We ran PBEsol on orthorhombic ordered Ga₀.₂Al₀.₈P₀.₂As₀.₈ (#44) and found that its bulk modulus B is 74 GPa.
When Y2Ni2AlGa3 (Cm) is calculated with MACE-MPA-0 (machine-learned potential), the bulk modulus B is 82 GPa.
We ran PBEsol on BaLuAuTe3 (Cmcm) and found that its bulk modulus B is 43 GPa.
We ran PBEsol on tetragonal francium potassium chromium oxide (FrK₂CrO₄) (#121) and found that its bulk modulus B is 35 GPa.
We ran HSE06 on triclinic ordered AgZnAl₀.₅Ga₀.₅Se₃ (#1) and found that its bulk modulus B is 57 GPa.
When orthorhombic zinc tantalum niobium nitride (ZnTaNbN₄) (#74) is calculated with PBEsol, the bulk modulus B is 218 GPa.
When tetragonal intermetallic Mg₃HfNi₄ (#123) is calculated with MACE-MPA-0 (machine-learned potential), the bulk modulus B is 87 GPa.
When monoclinic Th₂PAsO (#10) is calculated with PBEsol, the bulk modulus B is 94 GPa.
We ran rVV10 on rhombohedral ordered TaSe₀.₂₅S₁.₇₅ (#160) and found that its bulk modulus B is 46 GPa.
When trigonal CdZn₅Se₄TeS (#143) is calculated with SevenNet-l3i5 (machine-learned potential), the bulk modulus B is 54 GPa.
We ran PBEsol on tetragonal indium oxide (InO) (#139) and found that its bulk modulus B is 92 GPa.
When orthorhombic hafnium tungsten iridium oxide (Hf₂WIrO₈) (#35) is calculated with PBEsol, the bulk modulus B is 245 GPa.
We ran SevenNet-l3i5 (machine-learned potential) on orthorhombic Al₃Ga₃As₂Sb₄ (#21) and found that its bulk modulus B is 53 GPa.
We ran PET-OMAD-S (machine-learned potential) on In3AlSb2As2 (Amm2) and found that its bulk modulus B is 50 GPa.
When cubic lead aluminum oxide (PbAlO₃) (#221) is calculated with PBEsol, the bulk modulus B is 156 GPa.
We ran PET-OMat-S (machine-learned potential) on tetragonal intermetallic Sr₄IrAu (#123) and found that its bulk modulus B is 31 GPa.
We ran MACE-MPA-0 (machine-learned potential) on monoclinic KRbSn₂S₂O (#12) (remark: doubtful: it relaxed to a cell whose proportions differ from the given one's by over 8%) and found that its bulk modulus B is 20 GPa.
We ran PET-OMat-S (machine-learned potential) on tetragonal Pd₂FePt₃Co₂Ni₂ (#107) and found that its bulk modulus B is 182 GPa.
We ran PBEsol on hexagonal zirconium iridium arsenide (ZrIrAs) (#187) and found that its bulk modulus B is 198 GPa.
We ran r2SCAN on V6Pd3Ni2Ag (C2/m) and found that its bulk modulus B is 206 GPa.
We ran PBEsol on hexagonal intermetallic Hf₃Zr₃FeBi₂ (#189) and found that its bulk modulus B is 117 GPa.
When Ca4Pt2Pd (R-3m) is calculated with PET-OMat-S (machine-learned potential), the bulk modulus B is 52 GPa.
We ran PBEsol on Li4ZrTiO6 (C2) and found that its bulk modulus B is 122 GPa.
We ran PET-OMAD-S (machine-learned potential) on orthorhombic Ta₂InSe₂S₂ (#44) and found that its bulk modulus B is 46 GPa.